DFT results

When a Ga atom (bonded to 4 O at 1.81 to 1.84 Å) in indium gallium oxide (amorphous, 1 In per 5 Ga) (no defects, quench #3) is calculated with r2SCAN with semicore states (remark: such values missed their lab check; a learned potential made the glass), the gallium-71 quadrupolar coupling C_Q is 16.3 MHz.